Within LAK, AgSnF₆ [P1̄, No. 2] (+1.5% biaxial strain in the (001) plane) is found to have a computed bandgap of 0.00 eV. In₂Ga₂AlAs₅ [I4̄m2, No. 119] (+1.6% biaxial strain in the (001) plane, other dimensions held) was studied in r²SCANh+SOC, where its computed bandgap equals 0.95 eV. Within HSE06, Pb7Se5Te2 [R-3m] is found to have a computed bandgap of 0.80 eV. Pt₂CuLi [Fm3̄m, No. 225] (on the lattice of Pt2CuZn) was studied in r²SCAN+D3(BJ)-ATM, where its computed bandgap equals 0.00 eV. AlB2-type ScZn₂ (-1% biaxial strain in the (0001) plane) was studied in HSE06, where its computed bandgap equals 0.00 eV. InGaAlSb₃ [Imm2, No. 44] was studied in DD-r²SCANH, where its computed bandgap equals 0.89 eV. Within SCAN+rVV10, beta-Nb2N [P-31m] is found to have a computed bandgap of 0.00 eV. When Nb2N (hexagonal, P63/mmc) is measured, the band gap is 0 eV (a metal, no gap). Within HSE06, ScAlN₂ [P3m1, No. 156] (-1.5% uniaxial strain along [11-20]) is found to have a computed bandgap of 4.37 eV.